Simulation summary

MgSnF$_6$ [R$\bar{3}$, #148]; DFT (r2SCAN); E$_f$: -3.17 eV/atom
ZnInAl$_2$As$_3$Se [Pm, #6]; hybrid DFT (HSE06); E$_f$: -0.59 eV/atom
TiV$_2$O$_7$ [Pa$\bar{3}$, #205]; r2SCAN+U; E$_f$: -2.61 eV/atom
Cu$_2$TiTa$_3$O$_{11}$ [Cc, #9]; r2SCAN+U; E$_f$: -2.62 eV/atom
CaHo$_2$Mg$_2$Al$_{15}$ [R$\bar{3}$m, #166]; DFT (r2SCAN); E$_f$: -0.18 eV/atom
hcp Re [P6$_3$/mmc, #194]; DFT (r2SCAN); E$_f$: 0.00 eV/atom
RbZr$_5$N$_6$ [P$\bar{3}$m1, #164]; DFT (r2SCAN); E$_f$: -1.71 eV/atom
ScZr2B4C [R-3m]; DFT (r2SCAN); E$_f$: -0.96 eV/atom
Cu$_2$PdO$_3$ [Cccm, #66]; r2SCAN+U; E$_f$: -0.79 eV/atom
SrCaMg$_4$BiSb$_3$ [P3m1, #156]; DFT (r2SCAN); E$_f$: -0.87 eV/atom
CuAuAl$_2$Te$_4$ [I$\bar{4}$, #82]; HSE06+D3; E$_f$: -0.35 eV/atom
Dy$_2$Se$_3$ [Pnma, #62]; DFT (r2SCAN); E$_f$: -2.17 eV/atom [lab value: Dy2Se3 (phase not stated): formation enthalpy -964 kJ/mol (direct synthesis calorimetry)]